First-principles data

With ωB97M-V//ωB97X-D3(BJ), we obtain for gaseous MnI(CO)3 (name: tricarbonyliodomanganese) a proportion of Mn 3d character in the extra electron's orbital in the optimised anion structure of 62 %, a proportion of C 2p character in the extra electron's orbital in the optimised anion structure of 14 %, a proportion of C 2s character in the extra electron's orbital in the optimised anion structure of 8 %, a proportion of O 2p character in the extra electron's orbital in the optimised anion structure of 6 %, a proportion of I 5p character in the extra electron's orbital in the optimised anion structure of 6 % and an excess-electron orbital weight outside the occupied free-atom shells (relaxed anion) of 5 %. Calculations on polar orthorhombic (Pca21) HfO2 with Ce on 12.5% of the cation sites, with the dopants clustered on neighbouring sites (stress-free, Hf28Ce4O64 cell, uniform polarization reversal with the polar and spacer layers swapping roles) with HSE06 on r2SCAN+rVV10 geometries (remark: another path to the same state is lower) yield a calculated bandgap energy (at the transition state) of 4.1 eV.